Computed values

formula, symmetry, method, remark, magnetization M [μ_B/atom]
Cd4MnSe2Te3, Imm2, vdW-DF2, not the ground state, 0.5